Calculated properties

compound & space group & case & method & remark & result \\
\hline
MoNbZr & No. 156 & - & HSE06 hybrid DFT & - & bulk modulus 161 GPa \\
PbSiS4 & I-4 & - & DFT (PBEsol) & doubtful & static dielectric constant 13.7 \\
PdTi$_{5}$ & No. 65 & +3% strain applied along the [100] axis & DFT (PBEsol) & - & lowest optical phonon at the zone centre (negative if imaginary) 65.28 cm⁻¹ \\
LiO$_{3}$V & No. 8 & - & DFT (PBEsol) & - & formation energy -2.35 eV per atom \\
Br$_{2}$Cs$_{2}$I$_{2}$Pt & No. 25 & - & r2SCAN meta-GGA & - & density 4.424 g/cm³; mean distance to the nearest neighbour 2.872 Å; lattice constant a 5.069 Å; lattice constant b 8.058 Å; lattice constant c 8.036 Å; mean distance from the I site to its first shell of neighbours 2.605 Å \\
AgMg$_{4}$Zr & No. 123 & - & HSE06 hybrid DFT & - & density of states within about 0.2 eV of the Fermi level 0.380 states/eV per atom \\
delta-Al$_{3}$Ni$_{2}$ & No. 164 & [0001]–[11$\bar{2}$0] shear strain: +1.5% & MEAM (force field) & - & lowest optical phonon at the zone centre (negative if imaginary) 201.6 cm⁻¹ \\
S$_{2}$Sc$_{2}$Se$_{2}$Sr & No. 66 & - & r2SCAN meta-GGA & - & mean electronic relative permittivity 5.257; long-wavelength refractive index (mean over directions) 2.293 \\
AgPS & No. 62 & P = 1.5 GPa & DFT-LDA & - & volume 19.2 Å³ per atom \\
B$_{2}$BaMgO$_{5}$ & No. 5 & - & r2SCAN meta-GGA & - & lowest optical phonon at the zone centre (negative if imaginary) 112.6 cm⁻¹ \\
GeSi4C4Sn & I-4 & - & optB88-vdW & - & electron effective mass 0.30 electron masses \\
BaAgGa3 & I4mm & - & HSE06 hybrid DFT & - & density of states within about 0.2 eV of the Fermi level 0.354 states/eV per atom \\